Computed values

At the rMS-RPBEl level, the GaZr₂Y(010) surface (Cmcm, no. 63) (t_film = 10.3 Å) shows a vacuum work function of 2.77 eV.

At the GGA-PBEsol level, the (010) surface of Ni2VP3 (Pmc21) (8.6 Å film) shows a vacuum work function of 4.80 eV.

According to GGA-PBEsol, the Zr₂Sc₃N₄(101̄1) surface (R3̄m, no. 166) (t_film = 5.5 Å) has a vacuum work function of 3.51 eV.

At the BEEF-vdW level, the Ti₃PN(110) surface (Cmcm, no. 63) (t_film = 12.1 Å) shows a vacuum work function of 3.95 eV.